DFT results

KRb3Na4Te4 [P-43m, #215] by r2SCAN meta-GGA (remark: doubtful: it includes the strain energy of another functional's geometry) => mixing energy relative to RbNaTe and KNaTe in the F-43m structure 1.373 meV/atom
K3RbNa4Te4 [P-43m] by r2SCAN meta-GGA (remark: doubtful: it includes the strain energy of another functional's geometry) => mixing energy relative to RbNaTe and KNaTe in the F-43m structure 1.465 meV/atom